First-principles data

formula, symmetry, system, functional, remark, defect concentration at which κ_latt(300 K) is 10% below its defect-free value [cm^-3], defect concentration at which κ_latt(300 K) is 50% below its defect-free value [cm^-3]
3C-silicon carbide, -, "P(i) center, charge +1, no free-carrier scattering", HSE06 (partly with r2SCAN force constants) + T-matrix and Boltzmann transport, "the same calculation in r2SCAN missed its lab check on dopants that give free carriers; the defect's scattering is probably a little low; may not be converged in the phonon mesh; from a small supercell, whose images affect the defect strongly", 2e+18, 3.7e+19
ZnInGaO4 (indium gallium zinc oxide), R3m, "Pt(Zn) center, ordered model, charge +2, 2 unpaired electrons, no free-carrier scattering, averaged over directions", PBEsol (partly with r2SCAN force constants) + T-matrix and Boltzmann transport, "the same calculation in r2SCAN missed its lab check on dopants that give free carriers; the defect's scattering is probably a little low; leaves out scattering by the defect's spin or reorientation; the real, disordered material conducts heat much less well", 9.8e+18, 2.2e+20
beta-gallium(III) oxide, C2/m, "As(i) center, charge +5, no free-carrier scattering, averaged over directions", r2SCAN + T-matrix and Boltzmann transport, this method missed its lab check on dopants that give free carriers; the defect's scattering is probably a little low, 1.2e+19, 2.1e+20
diamond cubic Si, Fd-3m, "Se on Si's site, neutral", r2SCAN + T-matrix and Boltzmann transport, "this method missed its lab check; rough, as its electronic state depends on the k-points; sensitive to a small gap between the defect's levels", 3e+18, 5.7e+19
GaSb (gallium antimonide), -, "Ta(Ga) center, neutral, 2 unpaired electrons", r2SCAN + T-matrix and Boltzmann transport, this method missed its lab check; leaves out scattering by the defect's spin or reorientation, 6.6e+18, 1.1e+20
MgO (magnesium oxide), -, "C(i) center, charge +4, no free-carrier scattering", PBEsol (partly with r2SCAN force constants) + T-matrix and Boltzmann transport, the same calculation in r2SCAN missed its lab check on dopants that give free carriers; the defect's scattering is probably a little low, 1.3e+19, 1.6e+20
wurtzite AlN, P63mc, "interstitial Co, charge +1, 2 unpaired electrons, no free-carrier scattering, averaged over directions", HSE06 (partly with r2SCAN force constants) + T-matrix and Boltzmann transport, the same calculation in r2SCAN missed its lab check on dopants that give free carriers; the defect's scattering is probably a little low; leaves out scattering by the defect's spin or reorientation, 5.6e+18, 8e+19